Simulation summary

Within SevenNet-l3i5 (machine-learned potential), lithium bismuthate (LiBiO3) in R3c is found to have a volume of 12.3 Å³/atom.